compound & space group & method & Y 4d PDOS at E_F (states/eV/Y atom) & Ni 3d PDOS at E_F (states/eV/Ni atom) & Ga 4s PDOS at E_F (states/eV/Ga atom) & Ga 4p PDOS at E_F (states/eV/Ga atom) \\
\hline
Ga12NiY4 & Im-3m, no. 229 & r2SCAN & 0.20 & 0.16 & 0.049 & 0.10 \\